Simulation summary

With harmonic transition-state theory on optB88-vdW//rev-vdW-DF2, we obtain for the reaction Ir(MeCp)(chd)* → Ir(cyclo[CH2CHCHCHCHCH])(MeCp)* + H* on Ir(111) precovered with 3.7 NH per nm² (1.61 nm² cell, chd: 1,3-cyclohexadiene) (remark: the same calculation in rev-vdW-DF2 missed its lab check on clean surfaces' barriers; the barrier may be too high, as the path starts above the reactants' lowest state; the layer rearranges into a higher form than its reference, and a lower one may exist; the search may have missed a lower arrangement of the layer; may be too fast, as any rise to the separated fragments isn't counted) a log10 of the forward rate constant in s⁻¹ (200 °C) of -1.0, a log10 of the forward rate constant in s⁻¹ (300 °C) of 1.4, a log10 of the forward rate constant in s⁻¹ (400 °C) of 3.0 and a log10 of the reaction probability per collision from the gas (300 °C, if the layer doesn't block it) of -6.9.
With CCSD(T)//PBE0-D3(BJ), we obtain for the gas-phase reaction Al(N(CH3)2)(CH3)2 → Al(CH3) + N(CH3)3 (remark: not checked against measurements) a reaction enthalpy at 298 K of 254.5 kJ/mol.